When a free-standing 1.28 nm thick (0001) film of WC [P-6m2] (9 atomic layers, both faces W-terminated) is calculated with PBEsol on rescaled r²SCAN geometries (remark: not checked against measurements), the formation energy per atom relative to the bulk compound at 0 K (chemical potential of excess atoms taken from tungsten metal) is 0.369 eV atom⁻¹ and the surface energy per nominal area at 0 K (excess atoms referenced to W metal) is 3.64 J/m2.

When C2H4 adsorbed on the clean m-ZrO2(-111) surface (molecular adsorbate, areal density 0.75 nm⁻²) is calculated with RPBE-D3//r²SCAN+rVV10, the binding energy to the surface (negative if bound) is -0.51 eV.

When an adlayer of NH on Ni(111) (0.85 nm² cell) is calculated with RPBE//rev-vdW-DF2 (remark: not checked against measurements; a forced packing, past saturation), the average formation energy per adsorbate at a coverage of 16.5 nm⁻², relative to gas-phase NH3 and H2 is 1.75 eV.

We ran r2SCAN meta-GGA on an O atom (bonded to 3 Ga; 3.20 Å from the defect) at an O vacancy (charge 0; the missing O was bonded to 2 Ga and 2 Zn; nearest metals Zn at 1.6 Å, Ga at 1.6 Å, Zn at 2.2 Å, Ga at 2.3 Å and Ga at 3.2 Å) in amorphous GaZnO_x (Ga/Zn = 5/1) (remark: not checked against measurements; a learned potential made the glass; with the core hole its sign may differ) and found that its initial-state chemical shift of the O 1s binding energy from its mean in the defect-free film is -0.16 eV and its initial-state O 1s core-level binding energy shift relative to the same atom in the defect-free structure is 0.05 eV.

When substitutional Fe on the Ga site in gallium phosphide (GaP) is calculated with r²SCAN with HSE06 band edges (remark: this method missed its lab check), the most positive thermodynamically stable charge state is 0.00 e and the minimum stable charge q_min is -2 e.

When Zn on Ru's site at the intrinsic stacking fault on (111) in Ru [Fm-3m] is calculated with RPBE on rescaled r²SCAN geometries (VASP) (remark: not checked against measurements; the reference site may not be converged), the segregation energy at the site closest to the fault plane (negative = bound) is 0.366 eV and the segregation energy at the lowest-energy site near the fault (negative = bound) is -0.080 eV.

When a neutral missing Nb atom in niobium nitride (NbN) [P-6m2, hexagonal] (rich limits from the elemental reference phases or the onset of spontaneous vacancy formation, neglecting secondary compound phases) is calculated with optB86b-vdW on r²SCAN geometries (remark: not checked against measurements), the defect formation energy (Nb-rich) is 3.71 eV and the defect formation energy (N-rich) is 1.04 eV.

When SrPd5 [P6/mmm] (r2SCAN structure) is calculated with LAK, the a-axis ρ₀λ figure of merit in the constant-mean-free-path approximation is 13.6 ×10⁻¹⁶ Ω m², the ρ₀λ product along c (constant mean free path approximation) is 7.51 ×10⁻¹⁶ Ω m² and the resistivity × mean free path (constant MFP, based on direction-averaged conductivity) is 10.7 ×10⁻¹⁶ Ω m².

When the reaction H2 → H* + H* on amorphous RuO2 film on Ru(0001) bearing 3.8 OH/nm² (model of the native oxide on Ru) (10 Pa gas pressure, 1.57 nm² cell) is calculated with transition-state theory on optB88-vdW//r²SCAN+rVV10 (remark: r2SCAN+rVV10 missed its lab check on barriers; its electronic state is in doubt; one patch of a glass that a learned potential made; with estimated vibrations), the common logarithm of the forward reaction rate coefficient (per second, from the adsorbed state) at 250 °C is 12.7.

We ran binary-encounter-Bethe (BEB) theory on Hartree-Fock orbitals with an ωB97M-V threshold on gaseous YH (name: yttrium monohydride) (remark: not checked against measurements; Hartree-Fock's electronic state may differ from DFT's) and found that its total ionization cross section at an incident electron energy of 50 eV is 7.34 Å², its total ionization cross section at an incident electron energy of 70 eV is 6.83 Å², its total ionization cross section at an incident electron energy of 100 eV is 6.05 Å², its total ionization cross section at an incident electron energy of 200 eV is 4.28 Å², its total ionization cross section at an incident electron energy of 500 eV is 2.33 Å² and its total ionization cross section at an incident electron energy of 1000 eV is 1.38 Å².

When a Ga atom (neighbours O at 1.87, 1.88 and 1.92 Å; H at 1.54 Å; nearest metal In at 2.93 Å; 1.54 Å from the defect) at an O vacancy holding two H (charge 0; as two H on metals; the missing O was bonded to 1 In and 2 Ga; nearest metals Ga at 1.9 Å, In at 2.4 Å, In at 3.1 Å, Ga at 3.3 Å and Ga at 3.4 Å) in amorphous InGaO_x (In/Ga = 1/2) is calculated with r²SCAN ΔSCF (remark: not checked against measurements; a learned potential made the glass; includes a lasting rearrangement of the glass), the Ga 2p chemical shift in binding energy, referenced to the average of all Ga sites in the defect-free film is -0.33 eV.

We ran r²SCAN+rVV10 on a C atom (bonded to 3 H and Si; C-Si 1.89 Å; one of 2 alike) of gaseous (bis(trimethylsilyl)amido)diethylindium (InEt2(hmds)) (single molecule in vacuum) and found that its C-H bond length (min) is 1.09 Å and its maximum C–H bond length is 1.10 Å.